With HSEsol, we obtain for MgAl4Te7 (#1) an E_f of -0.60 eV atom⁻¹. Calculations on Mg23Sb3N3 (P4mm) (wavelength: 800, thickness: 10) with r2SCAN, for the best-conducting or the mean polarisation (remark: above a zero of ε1 at 3.11 eV that is too damped to count) yield a lowest plasmon resonance energy (max-conductivity or avg. polarization) of 13.49 eV.